Computed values

mixed H/F-terminated Ge(100)-(2×1), made from the one-H-per-dimer-atom surface by replacing 3.1 H per nm² with F, removal of one surface atom as GeF2(g), periodic surface cell, 1.28 nm² in area by RPBE//r2SCAN+rVV10 (remark: not checked against measurements; an upper bound) => ΔE_rem (minimum over sites found, any ligands supplied by the surface) 2.58 eV
initially unpassivated 4H-SiC(11-20) with 7.5 nm⁻² adsorbed S, removal of one surface atom as CS2(g), periodic surface cell, 1.07 nm² in area by RPBE//r2SCAN+rVV10 (remark: not checked against measurements; an upper bound) => ΔE_rem (minimum over sites found, any ligands supplied by the surface) 2.73 eV
GaN(10-10), with one NH2 on each top Ga and one H on each top N, after adsorbing 8.1 HCl per nm², removal of one surface atom as NH3(g), 0.99 nm² cell by r2SCAN+rVV10 (remark: not checked against measurements; an upper bound) => ΔE_rem (minimum over sites found, any ligands supplied by the surface) 0.71 eV
diamond(100)-(2×1), with one H on each dimer atom, removal of one surface atom as CH(g), 1.01 nm² cell by rev-vdW-DF2//r2SCAN+rVV10 (remark: not checked against measurements; an upper bound) => ΔE_rem (minimum over sites found, any ligands supplied by the surface) 10.79 eV
rearranged form of fluorinated β-Ga2O3(010), with terminal F and bridging F, after replacing 2.2 O per nm² by 2 F each, removal of one surface atom as GaF3(g), 1.37 nm² cell by RPBE//r2SCAN+rVV10 (remark: not checked against measurements; a rebuilt layer, which a real surface needn't reach; an upper bound) => ΔE_rem (minimum over sites found, any ligands supplied by the surface) 2.16 eV
a-TiO2(001) (a = anatase), initially bare, with 7.0 O per nm² each replaced by 2 Cl, removal of one surface atom as TiCl4(g), periodic surface cell, 1.28 nm² in area by RPBE//r2SCAN+rVV10 (remark: not checked against measurements; a rebuilt layer, which a real surface needn't reach; an upper bound; the starting surface has a lower form) => ΔE_rem (minimum over sites found, any ligands supplied by the surface) 0.88 eV
initially bare Nb(110), after adsorbing 3.3 O per nm², removal of one surface atom as NbO2(g), 0.92 nm² cell by RPBE//r2SCAN+rVV10 (remark: not checked against measurements; an upper bound) => ΔE_rem (minimum over sites found, any ligands supplied by the surface) 7.70 eV
HF-dosed β-Si3N4(0001) with 6.0 nm⁻² OH and 6.0 nm⁻² NH, at HF coverage 0.7 nm⁻², removal of one surface atom as NH3(g), periodic surface cell, 1.50 nm² in area by HSE06//r2SCAN+rVV10 (remark: not checked against measurements; an upper bound; the starting surface has a lower form) => ΔE_rem (minimum over sites found, any ligands supplied by the surface) 4.59 eV
GaAs(110) slab, initially bare, with O surface coverage of 17.7 atoms per square nanometre, removal of one surface atom as GaO(g), periodic surface cell, 1.35 nm² in area by r2SCAN+rVV10 (remark: not checked against measurements; a rebuilt layer, which a real surface needn't reach; an upper bound) => ΔE_rem (minimum over sites found, any ligands supplied by the surface) 6.46 eV
Ta(110) surface carrying 6.5 adsorbed chlorine atoms per nm², with no termination before adsorption, removal of one surface atom as TaCl3(g), periodic surface cell, 0.92 nm² in area by RPBE//r2SCAN+rVV10 (remark: not checked against measurements; an upper bound) => ΔE_rem (minimum over sites found, any ligands supplied by the surface) 6.42 eV
initially bare Al(100), after adsorbing 3.1 S per nm², removal of one surface atom as Al(g), 1.27 nm² cell by rev-vdW-DF2//r2SCAN+rVV10 (remark: not checked against measurements; a rebuilt layer, which a real surface needn't reach; an upper bound) => ΔE_rem (minimum over sites found, any ligands supplied by the surface) 3.57 eV
Si(100)-(2×1), with one Br on each dimer atom, after replacing 1.7 Br per nm² by F, removal of one surface atom as SiF(g), 1.18 nm² cell by HSE06//r2SCAN+rVV10 (remark: not checked against measurements; an upper bound) => ΔE_rem (minimum over sites found, any ligands supplied by the surface) 6.01 eV
initially bare Au(111), after adsorbing 4.6 F per nm², removal of one surface atom as AuF(g), 0.87 nm² cell by rev-vdW-DF2//r2SCAN+rVV10 (remark: not checked against measurements; an upper bound) => ΔE_rem (minimum over sites found, any ligands supplied by the surface) 3.21 eV
O/c-TaN(100) (cubic phase) with 5.2 O atoms nm⁻² adsorbed on the originally clean surface, removal of one surface atom as TaO2(g), periodic surface cell, 0.77 nm² in area by r2SCAN+rVV10 (remark: not checked against measurements; a rebuilt layer, which a real surface needn't reach; an upper bound; r2SCAN+rVV10's magnetism here may be an artefact; the starting surface has a lower form) => ΔE_rem (minimum over sites found, any ligands supplied by the surface) 9.54 eV
(0001) surface of AlN, three quarters of its topmost aluminum atoms capped by OH and the remainder by H2O, following adsorption of 2.0 HCl per square nanometer, removal of one surface atom as NH3(g), periodic surface cell, 1.00 nm² in area by r2SCAN+rVV10 (remark: not checked against measurements; a rebuilt layer, which a real surface needn't reach; an upper bound; the polar slab has an unscreened field; the starting surface has a lower form) => ΔE_rem (minimum over sites found, any ligands supplied by the surface) 3.18 eV
Ir(111) precovered with 0.25 ML O at fcc hollow sites in a (2×2) arrangement, plus 3.9 adsorbed F per nm², removal of one surface atom as IrF(g), periodic surface cell, 1.02 nm² in area by r2SCAN+rVV10 (remark: not checked against measurements; an upper bound) => ΔE_rem (minimum over sites found, any ligands supplied by the surface) 7.98 eV
ZrN(100) slab, initially bare, with O surface coverage of 28.6 atoms per square nanometre, removal of one surface atom as ZrO2(g), periodic surface cell, 0.84 nm² in area by rev-vdW-DF2//r2SCAN+rVV10 (remark: not checked against measurements; a rebuilt layer, which a real surface needn't reach; an upper bound; the slab may be too thin) => ΔE_rem (minimum over sites found, any ligands supplied by the surface) 9.72 eV
tetragonal SrTiO3(001), SrO-ended, hydroxylated and restructured, bearing OH bridged between two Sr as well as lattice OH, with 3.3 OH nm⁻² replaced by F, removal of one surface atom as SrF2(g), periodic surface cell, 1.21 nm² in area by rev-vdW-DF2//r2SCAN+rVV10 (remark: not checked against measurements; an upper bound) => ΔE_rem (minimum over sites found, any ligands supplied by the surface) 4.30 eV
initially bare (110)-oriented rutile GeO2 after a surface uptake of 2.8 × 10¹⁴ HF/cm², removal of one surface atom as H2O(g), periodic surface cell, 1.07 nm² in area by RPBE//r2SCAN+rVV10 (remark: not checked against measurements; an upper bound; sensitive to the slab's thickness) => ΔE_rem (minimum over sites found, any ligands supplied by the surface) 2.23 eV
InP(110) slab, initially bare, with O surface coverage of 12.2 atoms per square nanometre, removal of one surface atom as InO(g), periodic surface cell, 1.47 nm² in area by rev-vdW-DF2//r2SCAN+rVV10 (remark: not checked against measurements; a rebuilt layer, which a real surface needn't reach; an upper bound) => ΔE_rem (minimum over sites found, any ligands supplied by the surface) 4.91 eV
initially bare CoSi2(111), ending in a Si-Co-Si trilayer, after adsorbing 16.4 Cl per nm², removal of one surface atom as CoCl3(g), 1.10 nm² cell by r2SCAN+rVV10 (remark: not checked against measurements; a rebuilt layer, which a real surface needn't reach; an upper bound; r2SCAN+rVV10's magnetism here may be an artefact) => ΔE_rem (minimum over sites found, any ligands supplied by the surface) 2.42 eV
initially bare TiN(100), after adsorbing 8.4 S per nm², removal of one surface atom as Ti(g), 0.71 nm² cell by RPBE//r2SCAN+rVV10 (remark: not checked against measurements; a rebuilt layer, which a real surface needn't reach; an upper bound; the slab may be too thin) => ΔE_rem (minimum over sites found, any ligands supplied by the surface) 8.18 eV
Rh(111) surface carrying 12.1 adsorbed bromine atoms per nm², with no termination before adsorption, removal of one surface atom as RhBr2(g), periodic surface cell, 0.75 nm² in area by RPBE//r2SCAN+rVV10 (remark: not checked against measurements; a rebuilt layer, which a real surface needn't reach; an upper bound; r2SCAN+rVV10's magnetism here may be an artefact) => ΔE_rem (minimum over sites found, any ligands supplied by the surface) 1.86 eV
TiSi2(C54)(001), rearranged from the bare surface, at 7.7 adsorbed F per nm², removal of one surface atom as TiF4(g), periodic surface cell, 1.57 nm² in area by RPBE//r2SCAN+rVV10 (remark: not checked against measurements; a rebuilt layer, which a real surface needn't reach; an upper bound) => ΔE_rem (minimum over sites found, any ligands supplied by the surface) 1.07 eV